Formula	Symmetry	System	Theory	Remark	Result
Ba1 Ga6 Zn2	P4/mmm, No. 123	neutral hydrogen interstitial (H_i), 36 atoms per supercell, pure elements as reference	r2SCAN meta-GGA	-	formation energy 0.52 eV
Ba1 Ge1 Pd2	P63/mmc, No. 194	neutral palladium monovacancy (V_Pd), 32 atoms/cell	HSE06 hybrid DFT	-	density of states within about 0.4 eV of the Fermi level 0.486 states/eV per atom
ordered Hf0.5Zr0.25Ti0.25Se2	C2/m, No. 12	-	r²SCAN+D3(BJ)	-	hole mass (harmonic mean over directions) 0.234 m_e
Al1 Fe5 Mn2	I4/mmm, No. 139	-	DFT (PBEsol)	-	magnetic moment 1.20 μB/atom
ordered AlP0.8Sb0.2(010)	Cm, No. 8	7.9 Å thick	HSE06 hybrid DFT	-	ionization potential 5.97 eV
Ag1 As3 Sn2	Cc, No. 9	germanium substituting for arsenic (Ge_As) (site 1 of 3), 1 in every 18 substituted	r2SCAN meta-GGA	-	substitution energy 0.60 eV
Co1 I1 Te1	-	2D form	r2SCAN meta-GGA	-	electron affinity 4.21 eV
Sr2CaAsPO8	R3m	-	MACE-MPA-0 (machine-learned potential)	-	volume 13.5 Å³/atom
NaBa4B3N6	Im-3m	neutral Ba interstitial, 28-atom cell	r2SCAN meta-GGA	-	largest shift of a host atom 0.600 Å
Ag1 Co4 Se8	I-4m2, No. 119	neutral silver antisite on the cobalt site (Ag_Co), 26 atoms per supercell, pure elements as reference	r2SCAN meta-GGA	-	formation energy 1.55 eV
Be1 Te2 Zn1(010)	Pna21, No. 33	8.2 Å thick	HLE17	-	calculated band gap 3.07 eV
Ag3 Gd3 Ge1 Si2	P-62m, No. 189	-	r2SCAN meta-GGA	-	volume 20.7 Å³/atom
BaZnIn3	I4mm	(100) surface, 9.4 Å film	SCAN+rVV10	-	work function 3.65 eV
Bi2 O6 Zn1	P-31m, No. 162	neutral interstitial bismuth (Bi_i), 27 atoms per supercell, pure elements as reference	DFT-LDA	doubtful: it includes the strain energy of another functional's geometry	formation energy -3.74 eV
Ni1 Si1 Zr1	Imm2, No. 44	-	PET-OMat-S (machine-learned potential)	-	volume 15.1 Å³/atom
Ag2 Ge1 S4 Sr1	I222, No. 23	-	r2SCAN meta-GGA	-	hole mass (harmonic mean over directions) 0.437 m_e
Ag1 Al1 Ga1 Na1 O4	I-4, No. 82	-	CAM-B3LYP	doubtful: the cell and its end members may not have kept one structure	energy of mixing from Ag2GaAlO4 and Na2GaAlO4 in the I-4 structure -1.502 meV/atom
C1 Ga4 N3 Ti8	P-3m1, No. 164	-	DFT (PBEsol)	-	formation energy -1.23 eV/atom
Bi2 Rh3 S2	R-3m, No. 166	-	rev-vdW-DF2	-	density of states within about 0.4 eV of the Fermi level 0.521 states/eV per atom
InAl4AsSb2P2	Imm2	-	HSE06 hybrid DFT	-	formation energy -0.43 eV/atom
As1 Sb1 Sc1 Y1	R3m, No. 160	-	HSE06 hybrid DFT	-	volume 24.8 Å³/atom
Cs2MgBr3Cl	Immm	-	HSE06 hybrid DFT	-	formation energy -1.94 eV/atom
Fe4Pd4Ni	I4/mmm	(001) surface, 3.6 Å film	DFT (PBEsol)	-	surface energy 2.13 J/m2
Hf1 Mg1 Sc2	P4/mmm, No. 123	-	rev-vdW-DF2	-	density of states within about 0.2 eV of the Fermi level 1.120 states/eV per atom; mean Fermi velocity 2.068 10⁵ m/s